LiMg4Sn2B6 (P-3m1)
functional: isotropic Eliashberg theory in r²SCAN
superconducting Tc within the isotropic approximation to Eliashberg theory: 6.7 K

lanthanum magnesium titanate (La2MgTiO6) (P21/m)
functional: r²SCAN
high-frequency dielectric constant: 4.87
lowest optical phonon frequency: 88 cm⁻¹
highest optical phonon frequency for q → 0 including the nonanalytic term: 722 cm⁻¹